DFT results

Task: estimate the PET-OMat-S (machine-learned potential) result for RhNiSi2 (P4mm).
Answer: formation energy -0.57 eV atom⁻¹

Q: What does HSEsol give for Mg2Pb5S4Se3 (R3m)?
A: The calculated largest gap near E_F is 0.730 eV and the calculated highest occupied to lowest unoccupied eigenvalue gap is 0.730 eV.

Task: estimate the hybrid DFT (HSE06) result for the Nb2Rh(101) surface (I4/mcm) (8.0 Å film) (remark: doubtful: it includes the strain energy of another functional's geometry).
Answer: surface energy per unit area 2.58 J m⁻²

Task: estimate the DFT (PBEsol) result for Ba2CuGa7 (Cmm2) (remark: doubtful).
Answer: D(E) averaged from about 0.4 eV below to about 0.4 eV above E_F 0.345 states/eV per atom

Q: What does SevenNet-0 (machine-learned potential) give for V5Cr (P63/mmc)?
A: The formation energy is 0.04 eV atom⁻¹.

Task: estimate the PET-OMat-S (machine-learned potential) result for MgCd2SSe2 (Immm).
Answer: Hill-averaged shear modulus G_H 33.46 GPa, E_VRH 85.38 GPa, Hill-averaged Poisson ratio 0.276, polycrystalline longitudinal sound velocity 4.415 km s⁻¹, aggregate shear-wave velocity V_S 2.457 km s⁻¹ and Debye temperature from elastic wave velocities 291.0 K

Task: estimate the hybrid DFT (HSE06) result for the AgCd2GaS4(100) surface (I-42m) (14.4 Å film).
Answer: surface energy per unit area 0.62 J m⁻²

Q: What does r2SCAN+SOC give for the SrAg2Al2(110) surface (P4/nmm) (6.6 Å film) (remark: doubtful)?
A: The D(E) averaged from about 0.2 eV below to about 0.2 eV above E_F is 0.475 states/eV per atom.

Q: What does DFT (r2SCAN) give for Ga4NPAs2 (I-42m)?
A: The atomic volume is 18.8 Å3/atom.

Task: estimate the DFT (r2SCAN) result for MoRu3Al2 (P4/mmm).
Answer: D(E) averaged from about 0.2 eV below to about 0.2 eV above E_F 0.602 states/eV per atom

Q: What does DFT (r2SCAN) give for a neutral Zn vacancy (site 6 of 7) in MgZn7S7Te (P1) (32-atom cell) (remark: doubtful: the moment doesn't fit the electron count, so bands are partly filled on this k-mesh)?
A: The net spin magnetization integrated over the cell is 1.111 Bohr magnetons and the highest spin magnetic moment among all atomic sites is 0.331 Bohr magnetons.

Task: estimate the DFT (PBEsol) result for a film, in (010) orientation, of Ta2NbP (about 14 Å thick (on the ordered crystal's own axes), with Mo for the outermost Nb).
Answer: average nearest-neighbour interatomic distance 2.523 Å, height difference Δz between the highest and lowest atoms 12.56 Å and separation between a replacement atom and the closest atom in the rest of the thin film 2.394 Å